{"compound": "Ca2SCl2", "space_group": "P-3m1, No. 164", "method": "rev-vdW-DF2", "bulk modulus [GPa]": 27}
{"compound": "HfMoNi2Ge4", "space_group": "P4mm, No. 99", "method": "r2SCAN", "remark": "doubtful: the cells may be in different spin or electronic states, so their differences needn't come from the stated change", "density of states within about 0.2 eV of the Fermi level [states/eV per atom]": 0.470}
{"compound": "MgTiRhTl", "space_group": "F-43m", "method": "LDA (VWN)", "hole mass (harmonic mean over directions) [m_e]": 0.815}
{"compound": "TiVIr2O8", "space_group": "Immm, No. 71", "method": "SCAN", "remark": "doubtful: it includes the strain energy of another functional's geometry", "energy of formation [eV/atom]": -1.9}
{"compound": "CaZnGeSe4", "space_group": "I-4, No. 82", "method": "PET-MAD-S 1.6 (machine-learned potential)", "energy of formation [eV/atom]": -1.0}
{"compound": "Mg2HgZnTe3Se", "space_group": "Pm", "method": "RS-DDH", "computed band gap [eV]": 1.8}
{"compound": "Y3TiN4", "space_group": "Cmmm, No. 65", "method": "r2SCAN", "volume [Å³/atom]": 13}
{"compound": "ordered Mo0.25W0.75O3", "space_group": "Pm, No. 6", "method": "HSE06", "remark": "doubtful: two programs disagree under PBEsol", "computed smallest direct gap [eV]": 2.610}
{"compound": "VNO2F6", "space_group": "Cmmm, No. 65", "system": "1 GPa", "method": "rVV10", "lowest optical phonon at the zone centre (negative if imaginary) [cm⁻¹]": 16.47}
{"compound": "CsNa2BiBr6", "space_group": "R3, No. 146", "system": "under biaxial strain of +1.2% in the (0001) plane", "method": "HSE06", "computed smallest direct gap [eV]": 4.532}
{"compound": "Hf3VCN2", "space_group": "I4mm", "method": "HSE06", "energy of formation [eV/atom]": -1.1}
{"compound": "BeHgS2", "space_group": "R3m, No. 160", "method": "LDA", "volume [Å³/atom]": 19}
{"compound": "AgGa4AlTe8", "space_group": "P-42m, No. 111", "method": "SevenNet-l3i5+D3(BJ) (machine-learned potential)", "elastic constant C44 [GPa]": 24.45, "Poisson's ratio (Hill average)": 0.283, "longitudinal speed of sound in a polycrystal [km/s]": 3.269, "transverse speed of sound in a polycrystal [km/s]": 1.800, "elastic Debye temperature [K]": 191.6}
{"compound": "MgTaPd6", "space_group": "P4/mmm", "method": "HSE06", "lowest optical phonon at the zone centre (negative if imaginary) [cm⁻¹]": 98.95}
{"compound": "LiH3N3C3O3Cl", "space_group": "R3m, No. 160", "method": "AM05", "mean electronic relative permittivity": 2.587, "long-wavelength refractive index (mean over directions)": 1.609, "birefringence (extraordinary less ordinary index)": -0.289}
{"compound": "CaBiO2I", "space_group": "I4mm, No. 107", "method": "HSE06", "lattice constant a [Å]": 3.984, "lattice constant c [Å]": 13.59, "density [g/cm³]": 6.279, "mean distance to the nearest neighbour [Å]": 2.495}